GGA-PBEsol run on FeIr2Rh2 (space group Cm, No. 8) (remark: not the ground state) finished: ΔH_mix relative to FeIr4 (I4/m) and FeRh4 (I4/m) = -14.44 meV per atom, polycrystalline Poisson's ratio ν (Hill average) = 0.258, aggregate compressional wave velocity V_P = 5.661 km/s, transverse elastic wave velocity in the polycrystal = 3.235 km/s, θ_D^el = 451.6 K